Simulation summary

LaH₂Br (R3̄m); derived from G0W0 with the Bethe-Salpeter equation (from r2SCAN); theoretical distance of the optical gap E_opt from 4.4 eV: 0.69 eV
ScHS₂ (Cmc2₁); derived from G0W0 with the Bethe-Salpeter equation (from r2SCAN); theoretical distance of the optical gap E_opt from 4.4 eV: 1.77 eV
ScHBrCl (P6₃mc); derived from G0W0 with the Bethe-Salpeter equation (from r2SCAN); theoretical distance of the optical gap E_opt from 4.4 eV: 0.26 eV
wurtzite MgSe; derived from G0W0 with the Wannier-Mott model (from r2SCAN); theoretical distance of the optical gap E_opt from 4.4 eV: 0.11 eV
YHBr₂ (P6₃/mmc); derived from G0W0 with the Bethe-Salpeter equation (from r2SCAN); theoretical distance of the optical gap E_opt from 4.4 eV: 0.63 eV
MgPH₂Br (P222₁); derived from G0W0 with the Bethe-Salpeter equation (from r2SCAN); theoretical distance of the optical gap E_opt from 4.4 eV: 0.31 eV